When Cr2CoAl2Si4 (space group I4/mmm) is calculated with r2SCAN meta-GGA, the shear modulus is 145 GPa and the Young's modulus is 345 GPa. We ran r2SCAN meta-GGA on B33 TiNi (space group Cmcm) and found that its shear modulus is 45 GPa and its Young's modulus is 123 GPa. When TiNi (austenite, Pm-3m) is measured, the Young's modulus is 83 GPa. When TiNi (phase not stated) is measured, the shear modulus is 27 GPa (parent (austenite) phase). We ran r2SCAN meta-GGA on RbPt3Hg5 (space group P6/mmm) and found that its shear modulus is 26 GPa and its Young's modulus is 70 GPa. We ran r2SCAN meta-GGA on Cs2Hg(SeO3)2 (space group R-3m) and found that its shear modulus is 8 GPa and its Young's modulus is 22 GPa. When Rb2MoO2S2 (space group C2/c) is calculated with r²SCAN+rVV10, the shear modulus is 9 GPa and the Young's modulus is 23 GPa. When RbS (space group P63/mmc) is calculated with r²SCAN+rVV10, the shear modulus is 10 GPa and the Young's modulus is 25 GPa. When ZrCoInGa4 (space group P4/mmm) is calculated with r2SCAN meta-GGA, the shear modulus is 54 GPa and the Young's modulus is 139 GPa. When TiFeGe (space group Pnma) is calculated with r2SCAN meta-GGA, the shear modulus is 79 GPa and the Young's modulus is 199 GPa. We ran r2SCAN meta-GGA on NaCl-type cadmium selenide and found that its shear modulus is 34 GPa and its Young's modulus is 88 GPa. In the lab, CdSe (P63mc) shows a shear modulus of 15.3 GPa and a Young's modulus of 42 GPa. When Zr2Nb4Al4C9 (space group R-3m) (NM calculation) is calculated with r2SCAN meta-GGA, the shear modulus is 166 GPa and the Young's modulus is 404 GPa. We ran r²SCAN+rVV10 on Gd2(CN2)3 (space group C2/m) and found that its shear modulus is 43 GPa and its Young's modulus is 113 GPa. We ran DFT (PBE) on V7B6S6 (space group P-31m) and found that its shear modulus is 111 GPa and its Young's modulus is 262 GPa. We ran r2SCAN meta-GGA on TlNdS2 (space group R-3m) and found that its shear modulus is 26 GPa and its Young's modulus is 65 GPa. When RaCdTl (space group P63/mmc) is calculated with r2SCAN meta-GGA, the shear modulus is 15 GPa and the Young's modulus is 38 GPa. We ran r2SCAN meta-GGA on YZnSn (space group P63/mmc) and found that its shear modulus is 49 GPa and its Young's modulus is 119 GPa. When NbRe (space group Pm-3m) is calculated with DFT (PBE), the shear modulus is 132.1 GPa and the Young's modulus is 340 GPa.